reaction 2 NiCp2(g) + 1/2 Si2Cl6(g) + 7/2 H2(g) → Ni2Si(s) + 4 CpH(g) + 3 HCl(g) by optB88-vdW//rev-vdW-DF2 (remark: this method missed its lab check, putting depositions too far uphill) → ΔE_rxn (electronic) -0.97 eV, reaction free energy at 200 °C with each gas at 1 bar -1.68 eV, reaction free energy at 300 °C with each gas at 1 bar -1.88 eV, reaction free energy at 400 °C with each gas at 1 bar -2.07 eV
TiCl4(g) + 8 SiH3Cl(g) → TiSi2(s) + 6 SiCl2(g) + 12 H2(g) by rev-vdW-DF2 (remark: this method missed its lab check, putting depositions too far uphill) → ΔE_rxn (electronic) 7.57 eV, reaction free energy at 200 °C with each gas at 1 bar 1.69 eV, reaction free energy at 300 °C with each gas at 1 bar 0.61 eV, reaction free energy at 400 °C with each gas at 1 bar -0.49 eV
the reaction Mo(acac)3(g) + 0.4688 AlH3(N(CH3)3)(g) → Mo(s) + 0.4688 AlH3(g) + 51/16 CH2CCHCCH(g) + 0.4688 HCN(g) + 6 H2O(g), acac: acetylacetonate by optB88-vdW//rev-vdW-DF2 (remark: this method missed its lab check, putting depositions too far uphill) → ΔE_rxn (electronic) 15.49 eV, reaction free energy at 200 °C with each gas at 1 bar 7.60 eV, reaction free energy at 300 °C with each gas at 1 bar 6.12 eV, reaction free energy at 400 °C with each gas at 1 bar 4.65 eV
the reaction Ru(C2H5)Cp(CO)2(g) + (CH3)3CNH2(g) → Ru(s) + 5 C2H4(g) + HCN(g) + 2 CO(g) by r²SCAN+rVV10//rev-vdW-DF2 (remark: this method missed its lab check, putting depositions too far uphill) → ΔE_rxn (electronic) 7.34 eV, reaction free energy at 200 °C with each gas at 1 bar 2.26 eV, reaction free energy at 300 °C with each gas at 1 bar 1.31 eV, reaction free energy at 400 °C with each gas at 1 bar 0.38 eV